DFT results

Q: What does r2SCAN give for chlorine incorporated in place of oxygen in an amorphous Ga-Zn-O network (Ga-to-Zn ratio of 2 to 1) (on a threefold-coordinated O site with Ga (1.82, 1.84 Å) and Zn (1.95 Å) neighbors in the pristine host) (remark: a learned potential made the glass; not checked against measurements; one site in one model)?
A: The reaction energy of filling the O vacancy (negative if favourable) (from ½Cl2, charge 0 when empty and +1 when filled, Fermi level at the conduction band minimum) is -1.57 eV and the reaction energy of filling the O vacancy (negative if favourable) (from ½Cl2, charge +2 when empty and +1 when filled, Fermi level at the conduction band minimum) is -2.25 eV.